Simulation summary

SnHfO4 (Cmmm), neutral Hf vacancy, 24-atom cell by DFT (LDA) => net spin magnetic moment per cell 3.923 μB, maximum site-projected spin moment 0.431 μB
MgCr2S4 (Fd-3m), Pd substituting for Cr, 12.5% Pd by DFT-PBEsol => net spin magnetic moment per cell 20.04 μB, maximum site-projected spin moment 2.887 μB
GaSe, Si substituting for Ga in a sheet, under +2% of biaxial strain in its plane, 1 in 18 by DFT-r2SCAN (remark: doubtful) => net spin magnetic moment per cell 0.450 μB, maximum site-projected spin moment 0.031 μB
ScAl3O6 (R3), neutral Sc vacancy, 40-atom cell by DFT (LDA) => net spin magnetic moment per cell 3 μB, maximum site-projected spin moment 0.372 μB